Computed values

Task: estimate the DFT (r2SCAN) result for S4Te2Zr3 in P-3m1, #164.
Answer: volume 26.5 Å³ per atom

Task: estimate the hybrid DFT (HSE06) result for LiO4SiY in P21/c, #14.
Answer: volume 11.8 Å³ per atom

Q: What does r2SCAN+U give for Mn3O8Te in P1, #1 (remark: the magnetic order is undecided)?
A: The largest site-resolved magnetic moment is 3.32 μ_B, the net magnetization is 0.00 T and the FM stabilisation energy against the most favourable competing order is -1 meV per magnetic atom.

Q: What does DFT (r2SCAN) give for the (001) surface of ScNi2Ge3 in I4/mmm (no spin)?
A: The work function is 4.94 eV.